Simulation summary

Na2SrCeF8 (sodium strontium cerium fluoride) (space group I-4m2)
functional: r2SCAN
electric field gradient Vzz at Sr: -1.68 ×10²¹ V/m²
EFG asymmetry (Sr): 0.00
Sr quadrupolar coupling magnitude: 12.4 MHz
highest ν_NQR(Sr): 2.06 MHz
electric field gradient Vzz at Ce: 0.11 ×10²¹ V/m²
EFG asymmetry (Ce): 0.00

manganese thiophosphate (space group C2/m)
functional: r2SCAN+rVV10
electric field gradient Vzz at Mn: -1.25 ×10²¹ V/m²
EFG asymmetry (Mn): 0.08
Mn quadrupolar coupling magnitude: 9.98 MHz
highest ν_NQR(Mn): 2.99 MHz
electric field gradient Vzz at P: -1.00 ×10²¹ V/m²
EFG asymmetry (P): 0.10

intermetallic LaAuAl4 (space group Cmcm)
functional: r2SCAN
electric field gradient Vzz at La: 7.40 ×10²¹ V/m²
EFG asymmetry (La): 0.47
La quadrupolar coupling magnitude: 36.8 MHz
highest ν_NQR(La): 7.72 MHz

NaAgGaF6 (sodium silver gallium fluoride) (space group P4_2nm)
functional: r2SCAN
electric field gradient Vzz at Na: -1.07 ×10²¹ V/m²
EFG asymmetry (Na): 0.39
Na quadrupolar coupling magnitude: 2.69 MHz
highest ν_NQR(Na): 1.38 MHz
electric field gradient Vzz at Ag: 28.8 ×10²¹ V/m²
EFG asymmetry (Ag): 0.12

Al2SiO4F2 (space group Pnma)
functional: r2SCAN
electric field gradient Vzz at Al: -0.51 ×10²¹ V/m²
EFG asymmetry (Al): 0.23
Al quadrupolar coupling magnitude: 1.79 MHz
highest ν_NQR(Al): 0.532 MHz
electric field gradient Vzz at Si: 0.66 ×10²¹ V/m²
EFG asymmetry (Si): 0.97

Rh2PtCu (space group R3m)
functional: r2SCAN
electric field gradient Vzz at Cu: -1.75 ×10²¹ V/m²
EFG asymmetry (Cu): 0.00
Cu quadrupolar coupling magnitude: 9.30 MHz
highest ν_NQR(Cu): 4.65 MHz

Hf2WRu5B2 (space group P4/mbm)
functional: r2SCAN
electric field gradient Vzz at Hf: 5.49 ×10²¹ V/m²
EFG asymmetry (Hf): 0.72
Hf quadrupolar coupling magnitude: 447 MHz
highest ν_NQR(Hf): 90.6 MHz
electric field gradient Vzz at W: -2.89 ×10²¹ V/m²
EFG asymmetry (W): 0.00

Dy5Ni2Sb (dysprosium nickel antimonide) (space group I4/mcm)
functional: r2SCAN
electric field gradient Vzz at Ni: -3.34 ×10²¹ V/m²
EFG asymmetry (Ni): 0.73
Ni quadrupolar coupling magnitude: 13.1 MHz
highest ν_NQR(Ni): 7.09 MHz
electric field gradient Vzz at Sb: 0.30 ×10²¹ V/m²
EFG asymmetry (Sb): 0.00